According to r²SCAN+rVV10, CsSm₂AsS₂ (P-3m1) has an E_form of -2.03 eV atom⁻¹. According to DFT (r2SCAN), Sc₄NiAu₃Pb₄ (I-42m) has an E_form of -0.63 eV atom⁻¹.